Simulation summary

Compound; Case; Method; Remark; Relative stability of the O interstitial (energy above the lowest-energy O state there) [eV]
O diffusion along the coincidence interface of Ir(111) with N-terminated WC-type TaN(0001); matched at 16:13 surface cells, rotated by 13.9°, TaN strained by 2.7% and 2.7%; DFT-PBEsol; "the same calculation in r2SCAN missed its lab check; an idealized interface; metastable, as the host can rebuild around the defect; some host atoms leave their sites in the lowest form"; 0.00
O diffusion along the metastable form of the coincidence interface of Mo(110) with two sheets of graphene; 16:22 surface unit cell match, twist angle 6.2°, graphene strain -0.1% and -2.6%; rev-vdW-DF2; "the same calculation in r2SCAN missed its lab check; an idealized interface; some host atoms leave their sites in the lowest form; the clean interface may be only metastable"; 0.00
O diffusion along the coincidence interface of Cu(111) with N-terminated wurtzite AlN(000-1); 13:9 coincidence cell, rotation angle 13.9°, AlN strained by -2.2% and -2.2%; DFT-r2SCAN; "this method missed its lab check; an idealized interface; some host atoms leave their sites in the lowest form; the cell's two interfaces act on each other across the thin layer"; 0.00